Q: What does r2SCAN ΔSCF give for an O atom (of a hydroxyl; neighbours Ga at 1.89 Å (which has 4 O), Zn at 2.00 Å (4 O), In at 2.48 Å (6 O); H at 1.017 Å; 1.02 Å from the defect) at interstitial H (charge +1; as a hydroxyl; nearest metals Zn at 2.4 Å, In at 2.6 Å, Ga at 2.6 Å, In at 2.8 Å and In at 2.9 Å) in a-InGaZnO4 cooled at a rate of 270 × 10¹² K/s (remark: a learned potential made the glass; without the cell's charged background, about 0.2 eV higher per unit of positive charge)?
A: The E_B(O 1s) − ⟨E_B(O 1s, defect-free film)⟩ is 1.35 eV.

Task: estimate the r2SCAN ΔSCF result for an O atom (neighbours Ga at 1.86 Å (which has 4 O), Ga at 1.92 Å (5 O), In at 2.13 Å (5 O)) in amorphous multicomponent oxide with In, Ga and Zn cations in a mole ratio of 1:3:2 (non-defective cell, melt-quench realization 7) (remark: not checked against measurements; a learned potential made the glass).
Answer: E_B(O 1s) − ⟨E_B(O 1s, defect-free film)⟩ 0.10 eV

Q: What does LAK ΔSCF on r2SCAN geometries give for an O atom (bonded to 4 Al at 1.77 to 2.22 Å; 5.4 Å into the amorphous Al2O3 from the electrode's outer plane) in a stack of W(110)/a-Al2O3/W(110) (+6.2 O/nm²) (remark: atoms' shifts narrowly missed their lab check; one small model of the interface; the stack has a lower, rebuilt form; the shift's zero is unsure by a few tenths of an eV)?
A: The core-level shift (CLS) of O 1s from its mean binding energy in amorphous Al2O3 between 3 and 5.5 Å from the metal is -0.13 eV.

Q: What does PBEsol ΔSCF on r2SCAN+rVV10 geometries give for an O atom (in C2H3O2; bonded to C, and to Zr of the surface; one of 2 alike) of reacted acetic acid (split into C2H3O2 (on Zr) and H (on O)) on bare monoclinic ZrO2(-111) (coverage 0.75 per nm²) (remark: not checked against measurements; other products may be lower)?
A: The O 1s XPS chemical shift referenced to the O atom bonded to C in the free AcOH molecule is -1.10 eV.

Task: estimate the PBEsol ΔSCF on r2SCAN geometries result for a pair made of substitutional W on the In site and an O self-interstitial in cubic In2O3 (charge +1, on the In site with 6 O at 2.13 to 2.23 Å, atom: O with 1 W at 1.84 Å, 2 In at 2.20 to 2.32 Å and 2 O at 2.32 to 2.39 Å, part of the defect) (remark: such values missed their lab check).
Answer: binding-energy shift of the O 1s photoemission peak from its position in the defect-free material 0.29 eV

Q: What does HSE06 ΔSCF on r2SCAN geometries give for an O atom (neighbours In at 2.12 Å (which has 5 O), In at 2.15 Å (5 O), In at 2.20 Å (5 O), In at 2.27 Å (6 O)) in amorphous ternary oxide containing indium and gallium in a mole ratio of 3 to 1 (non-defective cell, melt-quench realization 4) (remark: not checked against measurements; a learned potential made the glass)?
A: The E_B(O 1s) − ⟨E_B(O 1s, defect-free film)⟩ is 0.32 eV.

Task: estimate the LAK ΔSCF on r2SCAN geometries result for an O atom (neighbours Zn at 1.96 Å (which has 4 O), Zn at 1.97 Å (4 O), Zn at 1.99 Å (3 O), Zn at 2.02 Å (5 O); 2.98 Å from the defect) at interstitial H (charge -1; as H on metal; nearest metals Zn at 1.7 Å, Zn at 1.8 Å, Zn at 2.6 Å, Zn at 3.3 Å and Zn at 3.3 Å) in amorphous ternary oxide containing gallium and zinc in a mole ratio of 1 to 5 (remark: not checked against measurements; a learned potential made the glass; usually not the lowest form at this charge; without the cell's charged background, about 0.2 eV higher per unit of positive charge).
Answer: E_B(O 1s) − ⟨E_B(O 1s, defect-free film)⟩ -0.05 eV

Q: What does PBEsol ΔSCF on HSE06 geometries give for an O atom (bonded to 2 Si at 1.62 to 1.64 Å with an angle of 145°; 3.4 Å from the defect's centre; 1.4 Å into the amorphous SiO2 from the interface) at a Si dangling bond (backed by three Si, a model of the Pb1 centre) (charge 0; spin moment 1 μB; 1.1 Å into the Si from the interface) in a stack of (001)Si/SiO2 structure (model no. 2) (remark: atoms' shifts narrowly missed their lab check; one small model of the interface; the mean of any spin-split line)?
A: The O 1s CLS vs. the same atom with the defect absent is -0.05 eV.

Task: estimate the PBEsol ΔSCF on r2SCAN geometries result for an O atom (bonded to 3 Hf at 2.04 to 2.16 Å; 3.1 Å from the defect's centre; 4.4 Å into the monoclinic HfO2(010) from the electrode's outer plane) at N on O's site (2.1 Å into the monoclinic HfO2(010) from the electrode's outer plane) in a stack of monoclinic HfO2(010) between TiN(001) electrodes (remark: atoms' shifts narrowly missed their lab check; one small model of the interface; the stack has a lower, rebuilt form; includes a wider rearrangement of the stack; atoms move off their sites).
Answer: O 1s CLS vs. the same atom with the defect absent 0.97 eV, O 1s chemical shift due to initial-state effects, relative to the same atom in the defect-free system 0.84 eV and final-state component of the O 1s CLS vs. the same atom in the defect-free cell 0.13 eV

Q: What does HSE06 ΔSCF on r2SCAN geometries give for substitutional Zn on the Ge site in rutile GeO2 [P42/mnm, tetragonal] (charge -2, atom: O with 2 Ge at 1.81 Å and 1 Zn at 2.00 Å, 2.0 Å from the defect) (remark: such values missed their lab check)?
A: The binding-energy shift of the O 1s photoemission peak from its position in the defect-free material is -1.57 eV.

Task: estimate the r2SCAN ΔSCF on r2SCAN+rVV10 geometries result for an O atom (in ClMoO2; bonded to Mo, and to Zn of the surface) of reacted MoO2Cl2 (split into ClMoO2 (on F, O and Zn) and Cl (on Zn)) on fluorinated wurtzite ZnO(10-10), with 11.9 F per nm² (adsorbed at a surface density of 0.75 × 10¹⁴ per cm²) (remark: not checked against measurements; the surface is metastable, as it has a lower form; other products may be lower; less sure, as electrons probably drifted into a level that the hole pulls down).
Answer: O 1s XPS chemical shift referenced to the O atom bonded to Mo in the free MoO2Cl2 molecule -0.56 eV and electronic relaxation part of the oxygen 1s XPS shift, referenced to O attached to Mo in MoO2Cl2 vapour -1.38 eV

Task: estimate the PBEsol ΔSCF on r2SCAN geometries result for an O atom (bonded to 3 Hf at 2.09 to 2.15 Å; 4.3 Å into the amorphous HfO2 from the electrode's outer plane) in a stack of TaN(001)/amorphous HfO2/TaN(001) with an excess of 4.8 O atoms nm⁻² (remark: atoms' shifts narrowly missed their lab check; one small model of the interface; the stack has a lower, rebuilt form; the shift's zero is unsure by a few tenths of an eV).
Answer: core-level shift (CLS) of O 1s from its mean binding energy in amorphous HfO2 between 3 and 5.5 Å from the metal -0.26 eV, initial-state part of the O 1s XPS chemical shift, measured from the mean peak position 3–5.5 Å away from the metal in the amorphous HfO2 -0.23 eV and final-state contribution to the O 1s core-level shift relative to the mean line in amorphous HfO2 3 to 5.5 Å from the metal -0.03 eV

Task: estimate the r2SCAN ΔSCF on HSE06 geometries result for an O atom (bonded to 1 Zn at 2.06 Å and 3 Hf at 2.15 to 2.20 Å; 4.7 Å from the defect's centre; 2.6 Å into the amorphous HfO2 from the interface) at an O vacancy (charge +2; 5.8 Å into the amorphous HfO2 from the interface) in a stack of amorphous HfO2 film on amorphous InGa3Zn2O8 (remark: atoms' shifts narrowly missed their lab check; one small model of the interface; includes this model's interface dipole).
Answer: ΔE_B(O 1s) referenced to the average line position inside the a-InGa3Zn2O8 layer without the defect 0.15 eV

Q: What does PBEsol ΔSCF on HSE06 geometries give for an O atom (bonded to 2 Si at 1.62 to 1.63 Å with an angle of 132°; 5.6 Å into the amorphous SiO2 from the interface) in a stack of amorphous SiO2 film on amorphous InGaZnO4 (remark: atoms' shifts narrowly missed their lab check; one small model of the interface; includes this model's interface dipole)?
A: The core-level shift (CLS) of O 1s from its mean binding energy at interior sites of the amorphous InGaZnO4 is 1.80 eV, the O 1s XPS shift (initial-state part, referenced to the average peak position inside the amorphous InGaZnO4 film) is -0.09 eV and the electronic relaxation contribution to the O 1s BE shift from the average over interior oxygen atoms of the amorphous InGaZnO4 is 1.89 eV.

Task: estimate the HSE06 ΔSCF result for an O atom (bonded to 3 Hf at 2.04 to 2.13 Å; 2.6 Å from the defect's centre; 4.5 Å into the monoclinic HfO2 from the interface) at interstitial H (charge -1; 4.5 Å into the monoclinic HfO2 from the interface) in a stack of monoclinic HfO2(001) on amorphous SiO2 (remark: atoms' shifts narrowly missed their lab check; one small model of the interface).
Answer: O 1s core-level shift relative to the mean binding energy inside the defect-free monoclinic HfO2 -0.46 eV

Q: What does r2SCAN ΔSCF give for an O atom (neighbours Ga at 1.92 Å (which has 4 O), Zn at 1.99 Å (4 O), Zn at 2.06 Å (4 O), In at 2.28 Å (6 O); 2.36 Å from the defect) at an O vacancy holding one H (charge +1; as H on metal; the missing O was bonded to 2 Ga and 1 Zn; nearest metals Ga at 1.7 Å, Ga at 1.9 Å, Zn at 2.0 Å, In at 3.2 Å and Zn at 3.4 Å) in amorphous multicomponent oxide with In, Ga and Zn cations in a mole ratio of 1:1:2 (remark: not checked against measurements; a learned potential made the glass; without the cell's charged background, about 0.2 eV higher per unit of positive charge)?
A: The E_B(O 1s) − ⟨E_B(O 1s, defect-free film)⟩ is 0.35 eV.

Q: What does HSE06 ΔSCF give for an O atom (bonded to 3 Al at 1.76 to 1.90 Å; 4.1 Å from the defect's centre; 2.8 Å into the amorphous Al2O3 from the interface) at an O vacancy (charge 0; 5.8 Å into the amorphous Al2O3 from the interface) in a stack of Al2O3/In0.5Ga0.5As(001) stack (cation-terminated substrate) (remark: atoms' shifts narrowly missed their lab check; one small model of the interface; the alloy is an ordered stand-in)?
A: The O 1s CLS vs. the same atom with the defect absent is 0.05 eV.

Q: What does LAK ΔSCF on r2SCAN geometries give for an O atom (neighbours Ga at 1.83 Å (which has 4 O), Zn at 1.98 Å (4 O), In at 2.14 Å (5 O)) in amorphous multicomponent oxide with In, Ga and Zn cations in a mole ratio of 1:1:4 (non-defective cell, melt-quench realization 3) (remark: not checked against measurements; a learned potential made the glass)?
A: The E_B(O 1s) − ⟨E_B(O 1s, defect-free film)⟩ is -0.19 eV.

Q: What does HSE06 ΔSCF on r2SCAN+rVV10 geometries give for an O atom (in Cl2MoO; bonded to Mo, and to Si of the surface) of reacted MoOCl4 (split into Cl2MoO (on Si) and 2 × Cl (on Si)) on bare Si(100), with buckled dimers (p(2×2)) (coverage 0.85 per nm²) (remark: not checked against measurements; other products may be lower; less sure, as electrons probably drifted into a level that the hole pulls down)?
A: The O 1s XPS chemical shift referenced to the O atom bonded to Mo in the free MoOCl4 molecule is -2.92 eV.

Task: estimate the r2SCAN ΔSCF result for an O atom (bonded to 3 Ti at 2.21 to 2.28 Å and 2 Zr at 2.23 to 2.24 Å; 2.5 Å from the defect's centre; 1.4 Å outside the electrode's outer plane that the polarization points away from) at an O vacancy (3.8 Å into the orthorhombic Hf0.5Zr0.5O2 from the electrode's outer plane that the polarization points away from) in a stack of orthorhombic Hf0.5Zr0.5O2 between TiN(111) electrodes with 5.6 more O per nm² (remark: atoms' shifts narrowly missed their lab check; one small model of the interface; the oxide has a head-to-head domain wall).
Answer: O 1s CLS vs. the same atom with the defect absent 0.30 eV

Q: What does r2SCAN ΔSCF on r2SCAN+rVV10 geometries give for an O atom (bonded to H and C) of intact adsorbed tBuCOOH on bare Cu(111) (coverage 1.14 per nm²) (remark: not checked against measurements)?
A: The core-level O 1s binding-energy shift (relative to O bonded to H and C in gaseous tBuCOOH, after adding the adsorbate-free surface's work function) is -1.44 eV, the initial-state part of the O 1s shift (relative to O bonded to H and C in gaseous tBuCOOH, after adding the adsorbate-free surface's work function) is 1.27 eV and the final-state (screening) part of the O 1s shift (relative to O bonded to H and C in gaseous tBuCOOH, after adding the adsorbate-free surface's work function) is -2.71 eV.

Q: What does PBEsol ΔSCF on r2SCAN+rVV10 geometries give for an O atom (in C6H20HfN3O3Zr; bonded to H, Zr and Hf) of the adsorbed product of the step Zr-O-H* + Hf(NMe2)4 → Zr-O-Hf(NMe2)3* + HNMe2 (earlier: ZrCl4 binds at O-H and loses Cl as HCl, then H2O replaces the grafted group's Cl with OH, releasing HCl (three times)) on α-cristobalite SiO2(101) surface with 4.9 single silanol groups per nm² (adsorbed at a surface density of 0.61 × 10¹⁴ per cm²) (remark: not checked against measurements; the product may have lower forms)?
A: The O 1s chemical shift referenced to the oxygen atom bonded to 2 H in the free H2O molecule is -2.24 eV.

Task: estimate the PBEsol ΔSCF on r2SCAN geometries result for a pair made of substitutional B on the Si site and the O interstitial in zinc-blende SiGe (an ordered alloy, charge -1, atom: O with 1 Si at 1.60 Å and 1 Ge at 1.81 Å, part of the defect) (remark: such values missed their lab check; one k-point can split like atoms by about 0.3 eV).
Answer: O 1s binding energy minus that of interstitial oxygen in charge state 0 -0.35 eV

Q: What does PBEsol ΔSCF on r2SCAN+rVV10 geometries give for an O atom (bonded to O, and to Al and Ni of the surface; one of 2 alike) of intact adsorbed O3 on bare NiAl(110) surface (adsorbed at a surface density of 1.08 × 10¹⁴ per cm²) (remark: not checked against measurements; at best metastable, as a reacted form is lower)?
A: The change in O 1s binding energy from that of O bonded to O in O3 vapour, after adding the surface's pre-adsorption work function is -5.36 eV.

Q: What does r2SCAN ΔSCF on HSE06 geometries give for an O atom (bonded to 3 Hf at 2.05 to 2.14 Å; 5.8 Å into the amorphous HfO2 from the interface) in a stack of amorphous HfO2 film on amorphous Al2O3 (remark: atoms' shifts narrowly missed their lab check; one small model of the interface)?
A: The core-level shift (CLS) of O 1s from its mean binding energy at interior sites of the amorphous HfO2 is -0.38 eV.

Task: estimate the r2SCAN ΔSCF result for an O atom (bonded to 1 Al at 1.87 Å and 3 Mo at 2.06 to 2.29 Å; 2.9 Å from the defect's centre; 1.4 Å outside the electrode's outer plane) at interstitial H (1.1 Å outside the electrode's outer plane) in a stack of Mo(110)/a-Al2O3/Mo(110) (+6.2 O/nm²) (remark: atoms' shifts narrowly missed their lab check; one small model of the interface; the stack has a lower, rebuilt form).
Answer: O 1s CLS vs. the same atom with the defect absent -0.06 eV

Q: What does LAK ΔSCF on r2SCAN geometries give for an O atom (neighbours Ga at 1.87 Å (which has 4 O), In at 2.11 Å (5 O), In at 2.22 Å (5 O)) in amorphous multicomponent oxide with In, Ga and Zn cations in a mole ratio of 10:1:1 (non-defective cell, melt-quench realization 1) (remark: not checked against measurements; a learned potential made the glass)?
A: The E_B(O 1s) − ⟨E_B(O 1s, defect-free film)⟩ is 0.60 eV.

Q: What does HSE06 ΔSCF give for an O atom (bonded to 2 Si at 1.65 to 1.70 Å and 1 Hf at 2.18 Å; 4.4 Å into the amorphous HfSiO4 from the interface) in a stack of HfSiO4 film on the Si(001) substrate (remark: atoms' shifts narrowly missed their lab check; one small model of the interface)?
A: The core-level shift (CLS) of O 1s from its mean binding energy at interior sites of the amorphous HfSiO4 is 1.65 eV.

Q: What does LAK ΔSCF on r2SCAN geometries give for an O atom (of a hydroxyl; neighbours Zn at 2.06 Å (which has 5 O), Ga at 2.11 Å (5 O), In at 2.49 Å (6 O); H at 0.970 Å; 0.97 Å from the defect) at interstitial H (charge -1; as a hydroxyl; nearest metals Zn at 2.5 Å, Ga at 2.5 Å, In at 2.7 Å, In at 2.8 Å and Ga at 3.0 Å) in amorphous multicomponent oxide with In, Ga and Zn cations in a mole ratio of 3:2:1 (remark: a learned potential made the glass; metals trap two of the electrons, and in HSE06 such forms are almost never as stable as charge +1; without the cell's charged background, about 0.2 eV higher per unit of positive charge)?
A: The E_B(O 1s) − ⟨E_B(O 1s, defect-free film)⟩ is 0.79 eV.

Q: What does HSE06 ΔSCF on HSE06+D3(BJ) geometries give for an O atom (bonded to 2 Al at 1.69 to 1.74 Å with an angle of 143°; 2.0 Å into the amorphous Al2O3 from the interface) in a stack of a-Al2O3 on SnO(001) (remark: atoms' shifts narrowly missed their lab check; one small model of the interface; includes this model's interface dipole)?
A: The O 1s core-electron binding energy shift (ΔCEBE), with the SnO interior average set to zero is 0.00 eV.

Q: What does PBEsol ΔSCF on HSE06 geometries give for an O atom (bonded to 2 Si at 1.67 to 1.70 Å, 1 Zr at 2.48 Å and 1 Hf at 2.53 Å; 0.3 Å into the amorphous SiO2 from the interface) in a stack of orthorhombic Hf0.5Zr0.5O2(100)/amorphous SiO2 stack (remark: atoms' shifts narrowly missed their lab check; one small model of the interface; the alloy is an ordered stand-in; includes this model's interface dipole)?
A: The O 1s XPS chemical shift referenced to the mean line in the interior of the orthorhombic Hf0.5Zr0.5O2 is 2.43 eV, the initial-state part of the O 1s shift (relative to the mean line inside the orthorhombic Hf0.5Zr0.5O2) is 1.43 eV and the final-state (screening) part of the O 1s shift (relative to the mean line inside the orthorhombic Hf0.5Zr0.5O2) is 1.00 eV.

Q: What does HSE06 ΔSCF on r2SCAN+rVV10 geometries give for an O atom (bonded to C, and to 2 Hf of the surface) of intact adsorbed acetone on OH-terminated amorphous HfO2 (6.7 OH nm⁻²) (adsorbed at a surface density of 0.84 × 10¹⁴ per cm²) (remark: not checked against measurements; one small patch, and a learned potential made the glass; a bond of the surface opens)?
A: The core-level O 1s binding-energy shift (relative to O bonded to C in gaseous acetone) is -1.99 eV.